Task: estimate the DD-RSH-CAM result for the Hᵢ defect in stibnite Sb₂S₃.
Answer: shortest H–S bond length, q = +1 1.34 Å and shortest H–Sb bond length, q = -1 1.74 Å